Fr2I6TlY (Fm-3m)
functional: r2SCAN+rVV10
electron effective mass: 1.00 m_0

BaAgPoF (P4/nmm)
functional: r2SCAN+rVV10
electron effective mass: 0.23 m_0

GdGe2NaO6 (C2/c)
functional: r2SCAN meta-GGA
electron effective mass: 0.45 m_0

MgMnS4Sc (C2/c)
functional: r2SCAN meta-GGA
electron effective mass: 0.83 m_0

Al2La4O9 (P21/c)
functional: r2SCAN meta-GGA
electron effective mass: 0.64 m_0

Mg2O7S2 (P-1)
functional: r2SCAN meta-GGA
electron effective mass: 1.30 m_0

NaGdCu6O8 (Pm-3)
functional: r2SCAN meta-GGA
electron effective mass: 1.40 m_0

C7H6N2O5 (Cc)
functional: r2SCAN+rVV10
electron effective mass: 12.00 m_0

C15H13NO5S (P-1)
functional: r2SCAN+rVV10
electron effective mass: 8.00 m_0

NaBa3OsO6 (R-3c)
functional: r2SCAN meta-GGA
electron effective mass: 7.20 m_0

Cl6PtSr (R-3m)
functional: r2SCAN+rVV10
electron effective mass: 0.50 m_0

Al2B28Sc (P1)
functional: r2SCAN meta-GGA
electron effective mass: 0.80 m_0

Cr2CuFeO7 (P1)
functional: r2SCAN+U
electron effective mass: 3.10 m_0

AcAsO3 (P21/m)
functional: r2SCAN meta-GGA
electron effective mass: 1.40 m_0

C14H13NO (Pc)
functional: r2SCAN+rVV10
electron effective mass: 2.40 m_0

CsCu3Na2P2 (R-3m)
functional: r2SCAN meta-GGA
electron effective mass: 0.20 m_0

K2MnRbS4 (I-42m)
functional: r2SCAN+rVV10
electron effective mass: 3.20 m_0

MgGe2Te3 (Immm)
functional: r2SCAN+rVV10
electron effective mass: 0.21 m_0

GaO3V (Cmcm)
functional: r2SCAN+U
electron effective mass: 2.00 m_0

BaBeUS4 (P21/m)
functional: r2SCAN meta-GGA
electron effective mass: 6.00 m_0

Sr2Nb2O7 (strontium pyroniobate) (C2/m)
functional: r2SCAN meta-GGA
electron effective mass: 2.80 m_0

Au2F8Pd (C2/m)
functional: r2SCAN+rVV10
electron effective mass: 0.76 m_0

PS2ScSe2 (P-1)
functional: r2SCAN+rVV10
electron effective mass: 0.98 m_0

CuLi5Se3 (C2/c)
functional: r2SCAN meta-GGA
electron effective mass: 0.28 m_0